Computed values

MoF2 adsorbed on Mo(110) by rev-vdW-DF2 (remark: this method missed its lab check) -> formation energy with Mo(s), HF(g) and H2(g) as reference states -1.92 eV
free-standing ZrO2 slab (parent phase: monoclinic P21/c, orientation: (111), cation layers: 5), H2O coverage of 2 per 49 Å² on each side by r2SCAN+rVV10 (remark: not checked against measurements) -> out-of-plane distance between metal-ion layers 1 and 2, numbered from each free surface and averaged over the two 2.848 Å, out-of-plane distance between metal-ion layers 2 and 3, numbered from each free surface and averaged over the two 2.845 Å